orthorhombic MgPdF4(010) (Cmmm), 10.0 Å thick film
functional: DFT (PBEsol)
work function: 6.16 eV

ScZr3In3, (0001)-oriented film, thickness: approx. 12 Å, indexing: ordered cell, substitution: Al for outermost In
functional: HISS
remark: doubtful: this k-mesh is coarse for a metal
work function: 3.86 eV

trigonal YPd2ZnGa2(11-20) (P-3m1), 8.5 Å thick film
functional: rev-vdW-DF2
work function: 4.35 eV

Hf3TiAs4 (P3m1), (11-20) surface, 3.7 Å film
functional: DFT (PBEsol)
work function: 4.69 eV